interstitial F in amorphous In-Ga-Zn oxide (In:Ga:Zn = 5:1:6), at a site where it rests at charge -1 as a fluoride ion, with F bonded to Zn at 2.06 Å, Zn at 2.10 Å, Fermi level at the conduction band minimum, against ½F2
functional: HSE06 (relaxed in HSE06)
remark: a learned potential made the glass; not checked against measurements; one site in one model
formation energy (charge -1): -2.82 eV

self-diffusion along the boundary of an hcp Ru (11-23)[1-100] symmetric tilt bicrystal
functional: RPBE
remark: the same calculation in r2SCAN missed its lab check
activation energy including any defect formation (along [1-100]): 2.26 eV
activation energy including any defect formation (along [11-2-2]): 2.26 eV
activation energy in the easiest direction minus the bulk's: -2.65 eV

abstraction reaction SiH2I2 + CH3 → SiHI2 + CH4 in the gas phase
functional: PBE0-D3(BJ)//ωB97X-D3(BJ)
remark: the same calculation in ωB97M-V missed its lab check on activation energies
activation enthalpy at 298 K (from separated reactants, doublet path): 2.4 kJ/mol

CCHCH(O)CCC adsorbed on the Mo(110) surface
functional: rev-vdW-DF2
remark: this method missed its lab check
formation energy (against CH4(g), H2O(g) and H2(g)): 5.44 eV

interstitial boron at the commensurate interface between Al3Sc(111) and the nitrogen-terminated TiN(111) surface, areal solute density 1/0.87 nm⁻², commensurate 1:4 surface cells, θ = 0°, ε(TiN) = -3.4%, -3.4%
functional: PBEsol
remark: not checked against measurements; an idealized interface, with no sites tried inside the TiN
segregation energy from an interstitial site in bulk Al3Sc (negative if bound) (most stable site): 0.14 eV

a free-standing (011) film of 8 cation layers cut from polar orthorhombic (Pca21) ZrO2, polar axis c, at -1.5% biaxial strain, with 1 × (OH⁻ added on the positive face and H⁺ added on the negative face) per 37 Å² cell
functional: HSE06 on r2SCAN+rVV10 geometries
remark: this method missed its lab check; sensitive to the arrangement of H; the k-mesh can miss a band edge
ionisation energy (from the bulk band edge, polarization's positive face): 8.01 eV
ionisation energy (from the bulk band edge, polarization's negative face): 6.96 eV

aqueous half-reaction [RuO4] + e⁻ ⇌ [RuO4]⁻
functional: ωB97M-V/SMD//B3LYP-D4 with no outer waters and a literature proton hydration energy
remark: this method missed its lab check; the method's mean absolute error on like measurements is 0.49 V
standard reduction potential vs SHE: 1.47 V

amorphous Si3N4 surface with 4.3 NH2 nm⁻² and 4.3 NH nm⁻², reaction [C5H7O2]* + TiCl4 → Cl* + [C5H7O2]TiCl3 at a full inhibitor layer of acetylacetone (enol) (bound by Hacac + NH2* → C5H7O2* + NH3; 3.4 per nm²), less one molecule per cell,, in-plane cell area 1.16 nm², pressure of the gas 10 Pa
functional: transition-state theory on optB88-vdW//r2SCAN+rVV10
remark: not checked against measurements; its edge-sharing tetrahedra may be unusually reactive; one patch of a glass that a learned potential made; the slab has a lower form; with estimated vibrations
log10 of the rate constant of the reaction from the adsorbed state in s⁻¹ (250 °C): -12.1